First-principles data

crystal, space group, case, method, remark, result, measured
V₂O₃F, "Imma, no. 74", -, r²SCAN+U, -, largest local moment 1.47 μ_B; Js 0.55 T; energetic preference for ferromagnetism over the lowest-lying alternative ordering 12 meV per magnetic atom, -
Ho₂B₃F₁₅, "C2, no. 5", -, HSE06, 4f levels left out, calculated Eg 9.29 eV, -
HfCu₂Li₂S₄, "P-42m, no. 111", -, PBE, -, density 4.00 g/cc; atomization energy per atom 4.22 eV atom⁻¹, -
BiLaF₆, "P-6m2, no. 187", -, HSE06, -, calculated Eg (direct) 7.13 eV, -
RbVO2, I-42d, -, r²SCAN+rVV10, -, E_form -2.25 eV atom⁻¹, -
NiTiZr, "Cmcm, no. 63", -, r2SCAN, -, volume 16.4 Å³ per atom, -
ReLiN₂, "P6₃/mmc, no. 194", -, r2SCAN, -, −ΔE_rxn for O₂ uptake 4.66 eV per molecule; gravimetric O₂ uptake in the first step 28.9 %, -
Cu₂SrO₃, "Cmmm, no. 65", -, "PET-OMat, Reuss's bound at 300 K (on a structure that the potential relaxed and DFT didn't)", -, Reuss bulk modulus at room temperature from a machine-learning interatomic potential 82 GPa, -
GaCrVZr, "F-43m, no. 216", -, r²SCAN+rVV10, -, volume 16.2 Å³ per atom, -
LiHgPO4, P-421m, -, r²SCAN+rVV10, -, incompressibility 91 GPa, -
He₂CoFeF₆, "P4/mmm, no. 123", -, r²SCAN+U, -, largest local moment 4.06 μ_B; Js 0.00 T; energetic preference for ferromagnetism over the lowest-lying alternative ordering -205 meV per magnetic atom, -
anticotunnite rubidium sulphide, -, -, HSE06, -, calculated Eg 3.12 eV, -
LiVI3, R3c, -, PBE, -, largest local moment 2.64 μ_B; Js 0.23 T; energetic preference for ferromagnetism over the lowest-lying alternative ordering 9 meV per magnetic atom, -
AuPdSb₄, "Amm2, no. 38", -, r2SCAN, -, net magnetization 0.00 μB/atom, -
GaIr₄W₂V, "Pmm2, no. 25", -, r2SCAN, -, density 17.99 g/cc; energy relative to competing phases 101 meV per atom; atomization energy per atom 6.82 eV atom⁻¹; DOS at the Fermi level 0.68 per eV per atom, -
scheelite lutetium orthophosphate, -, -, HSE06, -, calculated Eg (direct) 7.91 eV, LuPO4 (I41/amd): band gap = 8.3 eV
Ga₅FeU, "P4/mmm, no. 123", -, r2SCAN, -, E_form -0.31 eV atom⁻¹, -
AlMgLa₃SrO₈, "Amm2, no. 38", -, r2SCAN, -, net magnetization 0.00 μB/atom, -
Hf₃YN₄, "P-3m1, no. 164", -, r2SCAN, -, E_form -1.90 eV atom⁻¹, -
MgVMoO4, Imma, -, r²SCAN+U, -, calculated Eg (direct) 1.50 eV, -
potassium hexafluorotantalate, "P4₂/mcm, no. 132", -, r²SCAN+rVV10, -, E_form -3.53 eV atom⁻¹, -
Ta₂HfO₆F₂, "Cm, no. 8", "gap: HSE06, wavelength: 589, thickness: 500", "r²SCAN with independent particles and HSE06's gap, at 589 nm", -, n at 589 nm (for ħω < direct Eg) 2.02; double refraction at 589 nm (if that is longer than the direct-gap wavelength) 0.112, -
BeZr₂B₃, "P-6m2, no. 187", -, r2SCAN, -, volume 10.9 Å³ per atom, -
BiLaRa₂O₆, "I4/m, no. 87", -, r2SCAN, -, calculated Eg 2.68 eV, -